[PBE+D3(BJ)] 2H-MoSe2, In_Mo, on 1 of 8 sublattice sites: calculated largest gap near EF = 0.404 eV, calculated HOMO-LUMO energy gap ΔEHL = 0.000 eV [measured: undoped MoSe2 (2H, P63/mmc): band gap = 1.1 eV (bulk, indirect)]
[LAK] K2AgTaS4 (010) in Fddd, 6.8 Å thin film: IP = 5.24 eV